Simulation summary

cubic Ir-Sn compound IrSn2 in #225
functional: PBEsol
mean density of states in a window of roughly ±0.2 eV centred on E_F: 0.437 states/eV per atom
G_H: 37.36 GPa
E_VRH: 102.2 GPa
elastic stiffness c11: 183.8 GPa
elastic stiffness c12: 101.3 GPa
elastic stiffness c44: 34.97 GPa

tetragonal C1 Li2 N2 in #139, -3% biaxial strain in the (001) plane
functional: LDA
calculated minimum vertical band gap: 3.542 eV

c-Si
functional: PBEsol
G_H: 61.60 GPa
E_VRH: 151.6 GPa
elastic stiffness c11: 156.4 GPa
elastic stiffness c12: 62.40 GPa
elastic stiffness c44: 73.82 GPa
observed: shear modulus 64.1 GPa, Young's modulus 162 GPa, C11 167.4 GPa (diamond structure, elastic wave velocity), C12 64 GPa (single crystal, 300 K), C44 79.6 GPa (diamond, single crystal, pure)

rhombohedral copper gallium sulfide CuGaS2 in #166
functional: MACE-MPA-0 (machine-learned potential)
G_H: 19.97 GPa
E_VRH: 54.76 GPa
elastic stiffness c11: 93.76 GPa
elastic stiffness c12: 38.88 GPa
elastic stiffness c13: 43.72 GPa
elastic stiffness c33: 257.6 GPa

ZrInN2 in P4/mmm, 1 + 1 superlattice
functional: WC
mean density of states in a window of roughly ±0.4 eV centred on E_F: 0.286 states/eV per atom

trigonal B1 Ga1 P2 in #156
functional: GW (G0W0@LDA)
calculated minimum vertical band gap: 1.799 eV

tetragonal hafnium niobium silicide HfNbSi2 in #123
functional: PBEsol
remark: without LO-TO splitting
highest Γ-point phonon frequency: 388 cm^-1

rhombohedral C in #166, -3% biaxial strain in the (0001) plane
functional: rev-vdW-DF2
a-axis length: 2.391 Å
unit-cell parameter c: 20.08 Å
theoretical density: 2.408 g/cm³
⟨d_NN⟩: 1.380 Å
distance from carbon to the closest atom in its first coordination shell: 1.380 Å
largest C–ligand distance in the first coordination shell: 1.380 Å
observed: unstrained C (phase not stated): density 3.5 g/cm³ (293 K, higher of two allotrope values)